AlH(N(CH3)2)2 adsorbed on Al-terminated D023-ZrAl3(110) by rev-vdW-DF2 -> ΔE_ZPE,ads 0.06 eV, net charge of the adsorbed species by Bader analysis -1.24 e, adsorbate-induced work function change, one adsorbate per 1.47 nm² -0.73 eV, harmonic ν_max of the adsorbate 3015 cm⁻¹
reaction Ti(N(CH3)2)2Cl2* → Ti(CH3NCH2)(N(CH3)2)Cl2* + H* on Al-terminated Al3Ti(110) precovered with 8.6 Cl per nm², slab cell with a surface area of 1.4 nm² by rev-vdW-DF2 (remark: the surface itself rearranges; may include a further rebuilding of the surface; the layer is metastable) -> r(C···H) of the scissile bond in the transition structure 1.89 Å, imaginary frequency of the transition state (magnitude, rigid slab) 380 cm⁻¹, total net Bader charge of the adsorbed species in the TS geometry -0.18 e, zero-point vibrational energy correction to the forward reaction barrier -0.12 eV
Sn-doped GaSb (F-43m, 5.5×10²⁰ cm⁻³, 3.12% of Sb sites substituted), periodic dopants (q = 0), undoped r2SCAN+rVV10 cell by r²SCAN (remark: the same calculation in HSE06 missed its lab check) -> relative SOC shift of the hole optical mass in the pristine crystal under equivalent rigid-band hole doping 27 %
HZO (space group Pc, No. 7), (Ti_Hf + F_O) complex, polar orthorhombic phase, Hf and Zr in alternate (001) planes, charge 0, spin 1/2, on the O site with 2 Hf and 1 Zr at a mean 2.11 Å, about C1 symmetry, nucleus: O with 1 Ti at 2.10 Å, 2 Zr at 2.12 to 2.25 Å and 1 Hf at 2.21 Å, 2.1 Å from the atom with the most spin by r2SCAN on HSE06 geometries -> ¹⁷O quadrupolar coupling constant CQ -0.80 MHz, local spin population from Voronoi analysis 0.017 electrons
SiH4 adsorbed on Si-terminated CoSi2(111) precovered with 2.7 Me-amd per nm², 1.49 nm² cell, Me-amd: N,N'-dimethylacetamidinate by RPBE//rev-vdW-DF2 (remark: the same calculation in rev-vdW-DF2 missed its lab check on clean surfaces; the layer rearranges into a lower form than its reference; the layer has a lower arrangement that the search missed; the clean surface's cell may differ in width) -> adsorption energy penalty vs. the clean surface (positive = weaker binding) 0.25 eV
acid hydrolysis of the Si-C bond of SiF3-C2H5 by H3O⁺ in water (cluster model of an as-deposited or plasma-treated low-k film), 3 added explicit waters, c(etchant) = 1 mol/L, along the associative path by ωB97M-V/C-PCM//B3LYP-D4 (remark: this method missed its lab check; in ωB97M-V/SMD it lies below a neighboring minimum, so is no barrier from that side; probably too high, as the hydronium must stay beside the bond) -> G(TS1) − G(separated reactants) for Si–O formation at 25 °C 81.8 kJ/mol
rhombohedral perovskite LAO, point defect Co_Al, net magnetization 1 μB (q = +1), 0 μB (q = 0) by DD-r2SCAN (remark: a lower electronic state was found; such values missed their lab check) -> classical (Franck-Condon) emission energy for radiative electron capture at charge +1 4.11 eV, vertical absorption energy for exciting an electron from the defect at charge 0 to the conduction band 5.76 eV, vertical photoluminescence energy for hole capture at charge 0 0.49 eV, vertical optical ionization energy, hole to the valence band, initial charge state +1 2.13 eV
bare Rh(111), C atom (in C2H6N; bonded to 3 H and N; one of 2 alike) of the adsorbed product of the step SiMe3* → SiMe2* + Me* (earlier: SiMe3(NMe2) dissociates at its bond to NMe2), coverage 1.01 per nm² by r2SCAN ΔSCF on r2SCAN+rVV10 geometries (remark: not checked against measurements; the product may have lower forms) -> core-level C 1s binding-energy shift (relative to C bonded to 3 H and N in gaseous SiMe3(NMe2), after adding the adsorbate-free surface's work function) -0.98 eV, initial-state term of the carbon 1s core-level shift (CLS) after adding the adsorbate-free surface's work function, taking carbon bonded to 3 H and N in an isolated (CH₃)₃SiN(CH₃)₂ molecule as zero 1.71 eV, C 1s XPS shift, final-state part (ref. C bonded to 3 H and 1 N in SiMe3(NMe2) gas, Φ of adsorbate-free surface added) -2.69 eV
W(110) with half a monolayer of O adsorbed at three-fold hollows in a (2×1) pattern, Cl atom (in Cl3Hf; bonded to Hf) of the adsorbed product of the step HfCl4 → HfCl3* + Cl*, surface coverage 0.88 nm⁻² by r2SCAN ΔSCF on r2SCAN+rVV10 geometries (remark: not checked against measurements; the product may have lower forms) -> Cl 2p3/2 BE shift (after adding the work function of the surface without adsorbates, reference: Cl attached to Hf in HfCl4 vapor) -1.97 eV, Cl 2p3/2 BE shift, initial-state part (adsorbate-free surface WF added, reference: Cl bonded to Hf in gas-phase HfCl4) -0.24 eV, Cl 2p3/2 BE shift due to final-state effects, referenced to Cl bound to Hf in HfCl4 vapor (WF of the adsorbate-free surface added to the BE) -1.73 eV
diffusion of the pair of substitutional Si and a vacancy on Al sites in bulk L12 Al3Sc by r²SCAN (remark: not checked against measurements) -> barrier to migration 1.17 eV
Ca,Nb:HfO2, orthorhombic Pbcn, 6.25% Ca + 12.5% Nb on cation sites, fully relaxed, single Hf26Nb4Ca2O64 SQS by GGA-PBEsol (remark: not checked against measurements) -> shortest axis of the pseudocubic unit cell 4.936 Å, pseudocubic lattice parameter bpc, with apc ≤ bpc ≤ cpc 5.171 Å, longest cell edge in the pseudocubic setting 5.636 Å
aqueous cleavage of the Si-N bond of SiCl(OH)2-NHSiH3 (a cluster model of nitride with leftover Cl) by H3PO4 with H3O⁺, with 3 extra water molecules treated explicitly, 1 mol L⁻¹ preassembled etchant, via an associative pathway by ωB97M-V/SMD//B3LYP-D4 (remark: this method missed its lab check; the change with temperature is unreliable; ωB97M-V's Si-N barriers are far below those from measured etch rates) -> Gibbs free energy barrier at 80 °C (largest rise from the reactants or any preceding minimum) 45.0 kJ/mol, log10 of the pseudo-first-order Eyring rate constant per bond in s⁻¹ at 80 °C and 1 mol/L preassociated etchant 6.2, Gibbs free energy barrier at 160 °C (largest rise from the reactants or any preceding minimum) 62.7 kJ/mol, log10 of the pseudo-first-order Eyring rate constant per bond in s⁻¹ at 160 °C and 1 mol/L preassociated etchant 5.4
m-HfO2(001) on a-SiO2, Si atom (bonded to 1 F at 1.57 Å and 3 O at 1.61 to 1.67 Å; bonded to the added F; 1.4 Å into the amorphous SiO2 from the interface) at an O vacancy with added 2 F (charge 0; 0.1 Å into the amorphous SiO2 from the interface) in a stack by HSE (remark: one small model of the interface; atoms move off their sites) -> q_Si (IAO, ground state) 1.88 e
bare (001) surface of C54-TiSi2, Ti atom (bonded to 4 N, and to 2 Si of the surface) of intact adsorbed Ti(NMe2)4, surface coverage 0.64 nm⁻² by RPBE ΔSCF on r2SCAN+rVV10 geometries (remark: its lab check passed, but had no case like this; the thin slab distorts; the surface is metastable, as it has a lower form; partly dissociated, with a bond stretched by over 18%; less sure for a transition metal in a compound) -> Ti 2p3/2 chemical shift referenced to the substrate's own Ti 2p3/2 line 1.59 eV
amorphous phase of InGaZnO4 (3 K/ps quench), Ga atom (bonded to 4 O; 3.60 Å from the defect) at an O vacancy with one H 2.4 Å away (charge -1; as H on metal; the missing O was bonded to 2 Ga and 1 Zn; the metals nearest to the vacant site are Zn at 1.4 Å, Ga at 1.4 Å, Ga at 2.0 Å, Zn at 3.4 Å and Zn at 3.7 Å) by r²SCAN (remark: not checked against measurements; a learned potential made the glass; it may ionize in a larger cell; metals trap two of the electrons, and in HSE06 such forms are almost never as stable as charge +1; without the cell's charged background, about 0.2 eV higher per unit of positive charge; with the core hole its sign may differ) -> initial-state Ga 1s core-level binding energy shift relative to the Ga average in the defect-free film 0.19 eV, initial-state Ga 1s core-level binding energy shift relative to the same atom in the defect-free structure -0.04 eV
3C-silicon carbide, point defect Co_Si, N↑ − N↓ equivalent to 1 μB at q = 0 and 2 μB at q = -1, higher-lying local minimum at q = -1 by HISS (remark: such values missed their lab check) -> classical (Franck-Condon) emission energy for radiative electron capture at charge 0 0.92 eV, vertical absorption energy for exciting an electron from the defect at charge -1 to the conduction band 1.60 eV, vertical photoluminescence energy for hole capture at charge -1 1.15 eV, vertical optical ionization energy, hole to the valence band, initial charge state 0 1.83 eV
single Fe adatom on clean Si(100)-p(2×2) with buckled dimers, without surface reaction by HSE06+D3(BJ)//r2SCAN+rVV10 (remark: the same calculation in r2SCAN+rVV10 missed its lab check; an atom lies within the surface; the intact adatom is only metastable) -> Eb = E_slab + E_atom − E_slab+atom 2.70 eV
monoclinic hafnia (space group P2_1/c, No. 14), (N_O + In_Hf) complex, charge +1, spin 1/2, on the O site with 3 Hf at a mean 2.08 Å, about C1 symmetry, nucleus: N with 1 O at 1.39 Å and 2 Hf at 2.14 to 2.25 Å, part of the defect and with the most spin by r2SCAN on HSE06 geometries -> ¹⁴N nuclear quadrupole coupling constant -7.13 MHz, local spin population from Voronoi analysis 0.767 electrons
In-Ga-Zn oxide (amorphous, 3:1:2 metal atomic ratio), nearest metal to an H on metal at an O vacancy holding one H (charge -1; with two electrons trapped on metals) by r2SCAN ΔSCF (remark: not checked against measurements; a learned potential made the glass; most sites may ionize in a larger cell; most sites are probably less stable than at charge +1) -> 1σ spread of the Ga 2p core-level binding-energy shift over 4 sites where that atom is Ga 0.36 eV, 1σ spread of the Zn 2p core-level binding-energy shift over 9 sites where that atom is Zn 0.27 eV
otherwise clean Ge(001)-2×1, reaction Si2H5* → SiH2* + SiH3* (decomposition of an adsorbed fragment; the group's SiH3 moves to a surface Ge atom that is three or more bonds from its site, and its Si atom bonds to a surface Ge atom that is two bonds from its site) at the two atoms of one dimer (Ge-Si2H5 and Ge-H), 2.56 nm² cell by transition-state theory on RPBE//r2SCAN+rVV10 (remark: r2SCAN+rVV10 missed its lab check on barriers; a higher saddle may lie on the way; a lower path may exist; a state with two lone dangling bonds may have a lower, spin-polarized form; other bonds change too; the reference surface relaxed to a lower form) -> log10 of k in 1/s for the activated step at a temperature of 300 °C -7.0, log10 of k in 1/s for the activated step at a temperature of 400 °C -4.1, log10 of k in 1/s for the activated step at a temperature of 500 °C -2.0
aqueous cleavage of the Si-Ge bond of SiH-Ge at a corner of a ten-atom cage cut from silicon and capped with H, as on a (111) face, with Si elsewhere (a cluster model of SiGe) by HF2⁻, 3 added explicit waters, c(etchant) = 1 mol/L, along the associative path by ωB97M-V/SMD//B3LYP-D4 (remark: this method missed its lab check; no saddle was found, so a constrained structure stands in for it) -> Gibbs energy of the Si–Ge cleavage transition state (TS2) at 25 °C measured from the reactants at infinite separation 87.4 kJ/mol
the reaction RuH2(PF3)2* → RuH2(PF3)* + PF3* on Al/Ru-terminated RuAl(110) by harmonic transition-state theory on r2SCAN+rVV10//rev-vdW-DF2 (remark: the same calculation in rev-vdW-DF2 missed its lab check on barriers; a bond is so stretched that an adsorbate may be little more than its pieces; a ligand is bound by another atom than usual; the slab's lower magnetic state isn't used) -> decadic logarithm of the forward rate coefficient in s⁻¹ at 200 °C 12.2, decadic logarithm of the forward rate coefficient in s⁻¹ at 300 °C 12.3, decadic logarithm of the forward rate coefficient in s⁻¹ at 400 °C 12.3
amorphous In-Ga-O with In:Ga = 1:2, O atom (bonded to 2 In and 2 Ga; 3.52 Å from the defect) at an O vacancy holding two H (charge +2; as one H on metal and a hydroxyl; the missing O was bonded to 3 Ga; nearest metals Ga at 2.0 Å, Ga at 2.1 Å, Ga at 2.3 Å, Ga at 2.8 Å and Ga at 3.1 Å) by LAK on r2SCAN geometries (remark: such values missed their lab check; a learned potential made the glass) -> ¹⁷O C_Q 4.24 MHz
As DB [one Al, one Ga, one In back-bonded] near the Al2O3/As-terminated In0.5Ga0.5As(001) interface, 1.1 Å into the In0.5Ga0.5As from interface 1, the upper As-terminated (001) face of In0.5Ga0.5As against Al2O3, total charge 0, reaction: among the atoms of As• + NH3, a step that breaks As-As and N-H and forms As-H and As-N by r²SCAN (remark: one path at one site in one model; a more direct path may be much lower; only H's modes are counted, with one too many at the saddle; not checked against measurements) -> zero-point vibrational energy (ZPVE) correction to the forward barrier height, with H -0.144 eV, ZPE(TS) − ZPE(initial state), D isotope -0.102 eV, ΔZPE of the reverse barrier with hydrogen -0.028 eV, ZPE(transition state) − ZPE(final state) for deuterium -0.020 eV, zero-point vibrational energy (ZPVE) correction to the energy of reaction, with H -0.116 eV, ZPE correction to ΔE_rxn with D in place of H -0.082 eV